Q: What does r2SCAN molecular dynamics give for one impact of a neutral 8 eV He atom on clean (100)-oriented tungsten surface (incident along the normal, on a line that passes 0.19 Å from W 1.5 Å below the top and 0.21 Å from W 4.7 Å below the top, slab at 0 K, depths below the host's highest atom, negative above it) (remark: one trajectory, not a mean)?
A: The kinetic energy of the slab (at 87.5 fs) is 0.17 eV.

Q: What does r2SCAN molecular dynamics give for one impact of a neutral 6.8 eV Xe atom on clean (111)-oriented platinum surface (30° off-normal incidence, aimed along a line 1.34 Å from one top-layer Pt atom and 1.09 Å from another, substrate temperature 0 K, depths relative to the highest substrate atom, negative above it) (remark: one trajectory, not a mean)?
A: The kinetic energy of the slab (at 395.5 fs) is 1.43 eV.

Task: estimate the r2SCAN molecular dynamics result for one impact of a neutral 25 eV H atom on bare Ru(0001) (incident along the normal, aimed at a point 0.1 Å from the highest Ru atom, on a line that passes 0.10 Å from Ru at the top and 1.48 Å from Ru 2.0 Å below the top, slab at 0 K, depths below the host's highest atom, negative above it) (remark: the pseudopotentials make the closest collision's repulsion too high; one trajectory, not a mean; leaves out the loss to the electrons, which may be larger).
Answer: kinetic energy of the slab (at 5.3 fs) 0.96 eV, kinetic energy of the slab (at 6.2 fs) 0.94 eV and kinetic energy of the slab (at 46.3 fs) 0.32 eV

Task: estimate the r2SCAN molecular dynamics result for one impact of a neutral 25 eV Ar atom on amorphous SiO2 with 1.4 free OH per nm² (incident along the normal, aimed at a point 0.1 Å from the middle of the widest gap between the top atoms, on a line that passes 0.78 Å from O 3.4 Å below the top and 1.48 Å from Si 3.7 Å below the top, slab at 0 K, depths below the host's highest atom, negative above it) (remark: the total energy wasn't well conserved; one trajectory, not a mean; a learned potential made the glass).
Answer: kinetic energy of the slab (at 299.3 fs) 8.19 eV